DFT results

* Cu4Hg2SiGeS8 (Pm): DFT (PBEsol) (remark: without LO-TO splitting) highest zone-center phonon 494 cm⁻¹